r²SCAN with semicore states predicts that a Zn atom (bonded to 4 O at 1.94 to 2.08 Å) in non-crystalline In-Zn oxide of metal composition In:Zn = 1:5 (defect-free, quenched sample 3) (remark: such values missed their lab check; a learned potential made the glass) has a C_Q(⁶⁷Zn) of 23.6 MHz.

r²SCAN-D4/SMD//B3LYP-D4 with no outer waters gives the aqueous conversion of [Sc(H2PO4)2(H2O)4]⁺ (octahedral, singlet, ligand bound by 2 phosphoryl O, protonated at phosphoryl O ×4) to [Sc(H2PO4)2(H2O)5]⁺ (capped trigonal prismatic, singlet, ligand bound by 2 phosphoryl O, protonated at phosphoryl O ×4) (balanced by liquid water; ligand, in any protonation state: phosphate) (remark: not checked against measurements) a Gibbs energy change under standard-state conditions at 25 °C of 3.5 kJ/mol.

r²SCAN predicts that polar o-HfO2 with 12.5% of the cations replaced by Gd and 3.12% of the O sites left vacant as compensation ((111) film at 0% biaxial strain, one quasi-random Hf28Gd4O62 cell, lowest unconstrained path found for polarization reversal in 32 formula units) (remark: not checked against measurements) has an activation barrier for ferroelectric switching of 41.3 meV per formula unit.

r²SCAN ΔSCF on r²SCAN+rVV10 geometries gives a C atom (bonded to H and 2 C, and to Ti of the surface; one of 2 alike) of intact adsorbed CoCp(CO)2 on bare TiN(100) surface (coverage 0.86 per nm²) (remark: its lab check passed, but had no case like this; partly dissociated, with a bond stretched by over 18%) a C 1s BE (vs. E_F, one-point calibration to experiment) of 284.34 eV.